Simulation summary

compound & symmetry & system & functional & remark & isotropic part of the ²⁹Si hyperfine tensor [MHz] & ²⁹Si anisotropic hyperfine parameter b (with A∥ = a + 2b) [MHz] \\
\hline
diamond cubic Si & Fd-3m & Au on Si's site next to interstitial F, charge 0, spin 1, about Cs symmetry, nucleus: Si with 4 Si at 2.34 to 2.36 Å, 3.73 Å from the atom with the most spin, mean of 2 alike & r²SCAN on HSE06 geometries & the ground state is unsure; the isotropic part lacks core polarization & -17.4 & -2.50 \\